{"compound": "scheelite-type silver pertechnetate", "space_group": "No. 88", "system": "+3% strain along [001], no Poisson relaxation", "method": "optB88-vdW", "hole mass (harmonic mean over directions) [m_e]": 2.260}
{"compound": "IrCo2NiSi4", "space_group": "Pm", "method": "PBE", "remark": "doubtful: it includes the strain energy of another functional's geometry", "formation energy [eV/atom]": -0.50}
{"compound": "Al2Ga4P5Sb", "space_group": "No. 8", "system": "under biaxial strain of -1.6% in the (010) plane", "method": "MACE-MPA-0 (machine-learned potential)", "energy relative to the unstrained cell [meV/atom]": 5.482, "mean in-plane stress, positive in tension [GPa]": -2.494}
{"compound": "AsGa3P2", "space_group": "No. 20", "method": "GFN1-xTB (tight binding)", "volume [Å³/atom]": 22.9}
{"compound": "SSeSn", "space_group": "No. 156", "system": "under biaxial strain of +1.6% in the (0001) plane", "method": "PBE+D3(BJ)", "lattice constant a [Å]": 3.806, "lattice constant c [Å]": 23.40, "density [g/cm³]": 5.199, "mean distance to the nearest neighbour [Å]": 2.662, "shortest distance from Sn to its first shell of neighbours [Å]": 2.616, "longest distance from Sn to its first shell of neighbours [Å]": 2.723}
{"compound": "AsGaInP", "space_group": "No. 25", "method": "r2SCAN", "volume [Å³/atom]": 24.2}
{"compound": "GePbCSn", "space_group": "P3m1", "method": "SevenNet-l3i5 (machine-learned potential)", "shear modulus (Hill average) [GPa]": 14.13, "Young's modulus (Hill average) [GPa]": 38.76, "elastic constant C11 [GPa]": 85.38, "elastic constant C12 [GPa]": 43.78, "elastic constant C13 [GPa]": 30.43, "elastic constant C33 [GPa]": 76.49}
{"compound": "manganese dibromide", "space_group": "No. 12", "system": "strained +3% in shear between [010] and [001]", "method": "rev-vdW-DF2", "mean distance to the nearest neighbour [Å]": 2.668, "shortest distance from Mn to its first shell of neighbours [Å]": 2.668, "longest distance from Mn to its first shell of neighbours [Å]": 2.684}